Simulation summary

Task: estimate the r2SCAN+rVV10 result for Sr2CaS3 (Immm) (at 300 K).
Answer: lattice contribution to the thermal conductivity along a within one grain of size 100 nm 6.1 W m-1 K-1, phonon thermal conductivity in the b direction inside one 100 nm grain 5.5 W m-1 K-1 and intragranular κ_lat along the c axis (grain size 100 nm) 3.9 W m-1 K-1

Q: What does r2SCAN give for Sn₂Rh₃Sc₂ (R3m)?
A: The average volume per atom is 18.2 A^3/atom.

Q: What does PBEsol+U give for Nd2Ru2O7 (Fd-3m) (remark: without LO-TO splitting)?
A: The highest optical phonon frequency at Γ is 668 cm^-1.

Task: estimate the r2SCAN result for SrCaW2O8 (I-4m2).
Answer: rms vibrational amplitude of strontium along a single axis at T = 298 K 0.099 Å, rms vibrational amplitude of calcium along a single axis at T = 298 K 0.107 Å, rms vibrational amplitude of tungsten along a single axis at T = 298 K 0.094 Å and rms vibrational amplitude of oxygen along a single axis at T = 298 K 0.137 Å

Q: What does r2SCAN+U give for MnGeB₂O₆ (R3̄)?
A: The rms displacement of O along c at 298 K is 0.081 Å and the O RMS displacement ⊥ c at 298 K is 0.064 Å.

Q: What does r2SCAN+rVV10 give for Pt₂NiSe₆ (C2/m) (remark: may be too low, without LO-TO splitting)?
A: The phonon cutoff frequency is 288 cm^-1.

Task: estimate the r2SCAN result for LiSiBO₄ (I4̄) (at 300 K).
Answer: phonon frequency at which cumulative κ_lat reaches 50% of the total 134 cm^-1 and phonon frequency at which cumulative κ_lat reaches 90% of the total 265 cm^-1

Q: What does HSE06+SOC give for conduction-band electrons in NbSeBr₃ (P2/c)?
A: The absolute Seebeck coefficient S(T = 600 K) at doping level N = 1e+18 cm⁻³ is -679 μV/K, the absolute Seebeck coefficient S(T = 600 K) at doping level N = 1e+19 cm⁻³ is -481 μV/K, the absolute Seebeck coefficient S(T = 600 K) at doping level N = 1e+20 cm⁻³ is -286 μV/K and the absolute Seebeck coefficient S(T = 600 K) at doping level N = 1e+21 cm⁻³ is -102 μV/K.

Task: estimate the r2SCAN result for IrAlLaO₆ (P3̄1c).
Answer: rms vibrational amplitude of lanthanum along a single axis at T = 0 K 0.036 Å, rms vibrational amplitude of aluminum along a single axis at T = 0 K 0.045 Å, rms vibrational amplitude of iridium along a single axis at T = 0 K 0.027 Å and rms vibrational amplitude of oxygen along a single axis at T = 0 K 0.056 Å

Q: What does r2SCAN+rVV10 give for BaYCuSe3 (Cmcm)?
A: The rms vibrational amplitude of barium along a single axis at T = 0 K is 0.041 Å, the rms vibrational amplitude of yttrium along a single axis at T = 0 K is 0.040 Å, the rms vibrational amplitude of copper along a single axis at T = 0 K is 0.053 Å and the rms vibrational amplitude of selenium along a single axis at T = 0 K is 0.042 Å.

Q: What does HSE06+SOC give for electrons in HfS3 (Cmcm)?
A: The absolute Seebeck coefficient S(T = 300 K) at doping level N = 1e+18 cm⁻³ is -505 μV/K, the absolute Seebeck coefficient S(T = 300 K) at doping level N = 1e+19 cm⁻³ is -308 μV/K, the absolute Seebeck coefficient S(T = 300 K) at doping level N = 1e+20 cm⁻³ is -127 μV/K and the absolute Seebeck coefficient S(T = 300 K) at doping level N = 1e+21 cm⁻³ is -32 μV/K.

Task: estimate the r2SCAN+rVV10 result for Cs₂SeBr₄Cl₂ (I4/mmm).
Answer: average second-order on-site IFC of Cs atoms 27 N/m, average second-order on-site IFC of Se atoms 175 N/m, average second-order on-site IFC of Br atoms 52 N/m and average second-order on-site IFC of Cl atoms 52 N/m